Computed values

TeO2 in C2, no. 5, (100)-plane biaxial strain: -1.5%
functional: DFT-r2SCAN
static dielectric constant: 17.1
lab value: unstrained TeO2 (P41212): static permittivity 23.4 (single crystal, 298 K)

Mg2NiO3 in Immm, no. 71, under uniaxial strain of -1.5% in the [100] direction, other dimensions fixed
functional: DFT-r2SCAN
highest zone-centre vibration of the computed cell: 578.8 cm⁻¹
largest spin moment on one atom: 1.633 μB
energy relative to the unstrained cell: 2.367 meV/atom
uniaxial stress, positive in tension: -5.592 GPa

Zr2Ir in I4/mcm, no. 140
functional: DFT-HSE06
volume: 20.3 Å³/atom

Zr6AlC in R-3, no. 148
functional: DFT-HSE06
volume: 20.4 Å³/atom